amorphous HfO2 with 6.7 OH per nm², reaction C8H18O3P* + H2O → OctPO3H2 + OH* at a full inhibitor layer of octylphosphonic acid (bound by OctPO3H2 + OH* → PC8H17O3* + H* + H2O; 5.0 per nm²), 1.19 nm² cell, gas at 10 Pa
functional: transition-state theory on ωB97M-V//r²SCAN+rVV10
remark: r2SCAN+rVV10 missed its lab check on layers' densities and losses; a higher saddle may lie on the way; an unconfirmed saddle; one patch of a glass that a learned potential made; other bonds change too; the loss may only thin the layer; the top comes before the co-reactant splits; with estimated vibrations
log10(net TOF / s⁻¹) at 150 °C, without competing reactions: -11.5
log10(net TOF / s⁻¹) at 250 °C, without competing reactions: -7.4
log10(net TOF / s⁻¹) at 350 °C, without competing reactions: -4.8
log10(net TOF / s⁻¹) at 450 °C, without competing reactions: -3.3

pristine (100) surface of TiN, reaction C5H9O2* + H2 → tBuCOOH + H* at a full inhibitor layer of pivalic acid (bound by tBuCOOH → C5H9O2* + ½ H2; 3.9 per nm²), 1.78 nm² supercell, gas pressure 10 Pa
functional: transition-state theory on rev-vdW-DF2//r²SCAN+rVV10
remark: r2SCAN+rVV10 missed its lab check on layers' densities and losses; a higher saddle may lie on the way; the loss may only thin the layer; the reference surface relaxed to a lower form
log10(net TOF / s⁻¹) at 150 °C, without competing reactions: -18.9
log10(net TOF / s⁻¹) at 250 °C, without competing reactions: -14.8
log10(net TOF / s⁻¹) at 350 °C, without competing reactions: -12.0
log10(net TOF / s⁻¹) at 450 °C, without competing reactions: -9.9

amorphous SiO2 surface with an OH density of 4.1 nm⁻², reaction [C6H6O3P]* + Ru(tmm)(CO)3 → [C6H6O3P]Ru(tmm)(CO)2* + CO (Ru(tmm)(CO)3 = tricarbonyl(trimethylenemethane)ruthenium) at a full inhibitor layer of phenylphosphonic acid (bound by PhPO3H2 + OH* → PC6H6O3* + H2O; 3.4 per nm²), 1.45 nm² supercell, gas pressure 10 Pa
functional: transition-state theory on r²SCAN+rVV10
remark: not checked against measurements; an unconfirmed saddle; one patch of a glass that a learned potential made; the slab has a lower form; with estimated vibrations
log10(net TOF / s⁻¹) at 150 °C, without competing reactions: -17.6
log10(net TOF / s⁻¹) at 250 °C, without competing reactions: -14.6
log10(net TOF / s⁻¹) at 350 °C, without competing reactions: -12.5